Computed values

## (110)-oriented Ag2ClBr surface [I-42d], t_film = 10.6 Å
HSEsol results
calculated band gap: 2.73 eV

## Ta6V2Pd [Immm]
r²SCAN results
density: 14.34 g/cm³
mean distance to the nearest neighbour: 2.749 Å
lattice constant a: 3.294 Å
lattice constant b: 9.471 Å
lattice constant c: 9.603 Å
mean distance from Ta to its 8 nearest neighbours: 2.800 Å

## ScCoPt2 [P4/mmm]
SOGGA11 results
density of states within about 0.4 eV of the Fermi level: 0.963 states/eV per atom
spin polarisation near the Fermi level: -65.28 %
largest spin moment on one atom: 1.532 μB

## Ta2V3Ni [R-3m], Mn_Ta defect, 1/8 substitution
BEEF-vdW results
density of states within about 0.4 eV of the Fermi level: 1.125 states/eV per atom
spin polarisation near the Fermi level: -1.45 %
net spin moment of the cell: 2.594 μB
largest spin moment on one atom: 2.817 μB